Simulation summary

Crystal	Space group	System	Functional	ΔH_sol(Os on Nb site) [eV]	ΔH_sol(Os on Nb site) at saturation [eV]	Volume change per Os atom substituting for Nb [Å3]	Os–vacancy binding energy for Os on the Nb site [eV]
Nb₂C	P3̄m1, #164	dilute limit of Os doping	DFT (r2SCAN)	1.08	1.56	-4.8	0.77